Computed values

crystal, system, method, remark, N 1s binding energy shift relative to N bonded to 2 H and N in gas-phase N2H4 [eV], N 1s BE shift due to initial-state effects (ref. N bound to 2 H and N in N2H4 vapour) [eV], N 1s final-state shift vs. N with 2 H and one N as nearest neighbors in N2H4 vapor [eV]
"β-Si3N4(0001) (6.0 NH2/nm², 6.0 NH/nm²)", "N atom (in F4H3MoN2; bonded to 2 H and N; donating an H bond to F) of the adsorbed product of the step N-MoF5* + N2H4 → N-MoF4(NHNH2)* + HF (earlier: MoF6 binds at N-H and loses F as HF), surface concentration Γ = 0.67 nm⁻²", r2SCAN ΔSCF on r2SCAN+rVV10 geometries, not checked against measurements; the product may have lower forms, -2.34, -0.20, -2.14